fluorinated anatase TiO2(101), with 5.2 terminal F and 5.2 bridging F per nm², surface F atom (bonded to Ti, and to Hf of the adsorbate; level with the adsorbate-free surface's top heavy atom) beside intact adsorbed HfCl4, coverage 0.86 per nm² / PBEsol ΔSCF on r2SCAN+rVV10 geometries (remark: its lab check passed, but had no case like this) / F 1s binding energy (referenced to the vacuum level of the adsorbate-free surface, calibrated to one measured line) 691.28 eV
single Y atom on freestanding 1T-TiS2 monolayer with one S vacancy in the top S layer, as adsorbed, bottom-side approach / r2SCAN+rVV10 (remark: this method missed its lab check) / z − z_mid, with z_mid the mid-plane of the sheet -2.73 Å
perovskite CaTiO3/CaZrO3 (111) superlattice, 2 and 2 cation planes in turn, stress-free, space group Pc, pseudocubic axes a ≤ b ≤ c, single domain at 0 K and fixed strain / LDA (remark: the same calculation in r2SCAN+rVV10 missed its lab check; r2SCAN+rVV10 overestimates undoped CaTiO3's permittivity) / mean out-of-plane relative permittivity over a field sweep of ±1 MV cm⁻¹ 59.1 / polarization response to 1 MV/cm along the superlattice normal, in the stiffer sense 5.05 μC cm⁻² / energy density stored at 1 MV/cm normal to the layers, in the stiffer sense 2.49 J/cm³ / polarization response to 1 MV/cm along the superlattice normal, in the softer sense 5.24 μC cm⁻² / energy density stored at 1 MV/cm normal to the layers, in the softer sense 2.63 J/cm³
the aqueous cleavage of the Ti-N bond of Ti(OH)3-NHTi(OH)3 (a cluster model of the oxidised surface of a nitride of Ti) by HF2⁻ with NH4⁺, 3 further explicit waters, etchant at 1 mol/L, its parts already together, a path on which the metal first binds the new group / ωB97M-V/SMD//B3LYP-D4 (remark: this method missed its lab check; no saddle was found, so a constrained structure stands in for it; includes the metal's uptake of water; the metal may hold too few waters; forms with a further bridge, which can be much lower, were left out) / electronic energy of TS3 (Ti-N bond cleavage) relative to the separated reactants -146.6 kJ mol⁻¹
Co_2 supported on Ge(100)(2×1)-H, two H per dimer (one on each dimer atom), lowest-energy configuration found, surface reaction allowed / PBEsol (remark: the same calculation in r2SCAN+rVV10 missed its lab check; it reacts with the surface, and a lower structure may well be missing) / energy per atom above the bulk-metal reference 1.67 eV / binding energy per atom relative to free atoms (positive = bound) 4.15 eV
the reaction SiH* → H* + Si* on Ir(100) / r2SCAN+rVV10//rev-vdW-DF2 (remark: not checked against measurements) / reaction energy for separately adsorbed reactants and products -0.15 eV
COS adsorbed on H-terminated Si(111), with one H on each top Si atom, molecularly adsorbed at 0.87 per nm² / r2SCAN+rVV10 / nearest nonbonded approach of adsorbate S to surface H 3.12 Å / largest C-O bond length change upon adsorption 0.000 Å / largest S-C bond length change upon adsorption 0.000 Å
θ-Al2O3 (#12), fluorine substitutional on oxygen adjacent to a magnesium substitutional on aluminum (FO–MgAl), charge +1, spin 1/2, on the O site with 3 Al at a mean 1.83 Å and the Al site with 6 O at a mean 1.93 Å, about C1 symmetry, nucleus: F with 2 Al at 1.78 to 2.09 Å and 1 Mg at 2.13 Å, part of the defect, 3.11 Å from the atom with the most spin / r2SCAN on HSE06 geometries (remark: HSE06, which gave the structure, may spread the hole too far) / ∫(ρ↑ − ρ↓) dV over the atom's Voronoi cell -0.001 electrons
silicon-rich hydrogenated amorphous silicon nitride (SiN:H) with 13% H (modelled as Si52N56H16), one NH3 molecule, at one cell's bottleneck, centred 1.74 Å from the nearest atom of the undisturbed glass, closest contact H to N 1.57 Å / transition-state theory on r2SCAN+rVV10 (remark: not checked against measurements; the glass is a bond-switching model; may hold only below about 10^5 Pa; for the intact gas, which may also react with the glass; the gas reacts beyond the saddle; a lower path may be missing; uncertain by an order of magnitude or more; a real film may be far more permeable) / cell-specific log10 permeability (mol/(m s Pa), dilute gas, T = 25 °C) -91.8
free-standing (010) slab of monoclinic (P21/c) Hf0.5Zr0.5O2 with 5 cation layers, alternating Hf and Zr planes, bare surfaces / HSE06 on r2SCAN+rVV10 geometries (remark: this method missed its lab check; the k-mesh can miss a band edge) / depth of the bulk valence band maximum below the average of the two surface vacuum levels 8.89 eV
amorphous SiO2 bearing 4.1 OH groups per square nanometer, surface O atom (bonded to Si, and to V of the adsorbate; accepting an H bond from O; 0.6 Å below the adsorbate-free surface's top heavy atom; one of 2 alike) beside the adsorbed product of the step O-H* + O-VOCl2* → (O)2VOCl* + HCl (earlier: VOCl3 binds at O-H and loses Cl as HCl), areal coverage of 0.69 per square nanometer / HSE06 ΔSCF on r2SCAN+rVV10 geometries (remark: its lab check passed, but had no case like this; one small patch, and a learned potential made the glass; the surface is metastable, as it has a lower form; the product may have lower forms) / O 1s binding energy (referenced to the vacuum level of the adsorbate-free surface, calibrated to one measured line) 538.11 eV / XPS chemical shift of O 1s from the substrate component -0.06 eV
amorphous InGaZnO_x (In/Ga/Zn molar ratio 1/3/6), Zn atom (neighbours O at 1.98, 2.02 and 2.04 Å; H at 1.67 Å; nearest metal Zn at 2.86 Å; 1.67 Å from the defect) at an O vacancy holding one H (charge -1; as H on metal; the missing O was bonded to 1 Ga and 3 Zn; nearest metals Zn at 1.5 Å, Ga at 1.7 Å, Zn at 2.0 Å, Zn at 2.3 Å and Ga at 3.4 Å) / LAK ΔSCF on r2SCAN geometries (remark: not checked against measurements; a learned potential made the glass; metals trap two of the electrons, and in HSE06 such forms are almost never as stable as charge +1; without the cell's charged background, about 0.2 eV higher per unit of positive charge) / core-electron binding energy shift ΔCEBE of Zn 2p from the Zn mean in the defect-free film 0.46 eV